Computed values

DFT (PBEsol) gives the (100) surface of ScB4 [P4/mbm] (3.5 Å film) an electron work function of 4.3 eV.